Computed values

NiHgAsBr in P3m1 / DFT-PBE / formation energy per atom -0.16 eV atom⁻¹
Sn5S3Se7 in Cm / DFT (LDA) (remark: doubtful: it includes the strain energy of another functional's geometry) / formation energy per atom -0.38 eV atom⁻¹
GeBi2Se2Te2 in Imm2 / PET-OMat-S (machine-learned potential) / formation energy per atom -0.14 eV atom⁻¹
SnSiGe2 in Pmm2 / DFT-r2SCAN (remark: doubtful: it includes the strain energy of another functional's geometry) / formation energy per atom 0.43 eV atom⁻¹
ScPb2BiO6 in Imm2 / SevenNet-0 (machine-learned potential) / formation energy per atom -1.64 eV atom⁻¹
W3ReSe6Te2 in Pmm2 / PBE+D3(BJ) / formation energy per atom -0.30 eV atom⁻¹
PbZn5SeTe5 in P3m1 / PET-MAD-S 1.6 (machine-learned potential) / formation energy per atom -0.55 eV atom⁻¹
MgIrAs2 in R3m / PET-OMat-S (machine-learned potential) / formation energy per atom 0.00 eV atom⁻¹